| formula | symmetry | functional | remark | result |
|---|---|---|---|---|
| RbGaBr6 | P1 | PBEsol | without LO-TO splitting | top zone-centre optical mode 277 1/cm |
| GeNi8Sn | #12 | MACE-MPA-0 (machine-learned potential) | - | formation enthalpy 0.02 eV atom⁻¹ |